Simulation summary

At the r2SCAN level, RuIn3 in P42/mnm (-1% biaxial strain in the (110) plane) shows an energy relative to the unstrained cell of 2.548 meV/atom and a mean in-plane stress, positive in tension of -1.840 GPa. At the B3LYP level, orthorhombic InAlPSb in Pmm2 shows a lowest optical phonon at the zone centre (negative if imaginary) of 41.34 cm⁻¹. At the HSE06 level, monoclinic Ca₆Se₃O₂ in C2/m (+1% biaxial strain in the (001) plane) shows a calculated smallest direct gap of 1.117 eV. At the LDA level, orthorhombic As₂Al₂N₃P in Pmm2 shows a density of states within about 0.2 eV of the Fermi level of 0.044 states/eV per atom. At the PBEsol on HSE06 bands + spin-orbit coupling level, hexagonal GeSiC₂ in P-6m2 (at 4.5 GPa) shows an electron mobility at 300 K (mean over directions) of 154.8 cm²/(V s), an electron mobility at 300 K (in the basal plane) of 199.1 cm²/(V s), an electron mobility at 300 K (along c) of 66.20 cm²/(V s), a hole mobility at 300 K (mean over directions) of 48.66 cm²/(V s), a hole mobility at 300 K (in the basal plane) of 59.02 cm²/(V s) and a hole mobility at 300 K (along c) of 27.96 cm²/(V s). At the PET-OMAD-S (machine-learned potential) level, rhombohedral cesium indium sulfide (CsInS₂) in R-3m (remark: without LO-TO splitting) shows a top optical phonon of 276 cm-1. At the HSE06 level, monoclinic La₂C₂P₄ClF in Pm shows a volume of 22.0 Å³/atom. According to WC, orthorhombic strontium silver oxide (SrAgO₂) in Cmmm has a density of states within about 0.2 eV of the Fermi level of 0.181 states/eV per atom. According to LDA, tetragonal cesium sodium magnesium arsenide (CsNaMg₂As₂) in P4mm has a volume of 27.0 Å³/atom. At the PET-OMat-S (machine-learned potential) level, tetragonal beryllium copper aluminum telluride (Be₂CuAlTe₄) in I-42m (at 4.5 GPa) shows a volume of 23.6 Å³/atom. At the r2SCAN+D3(BJ) level, tetragonal magnesium germanium nitride (MgGeN₂) in I-42d (remark: doubtful: it includes the strain energy of another functional's geometry) shows an energy of formation of -0.75 eV/atom. According to HSE06, HfZr3P4 in Pm-3m (remark: without LO-TO splitting) has a top optical phonon of 357 cm-1.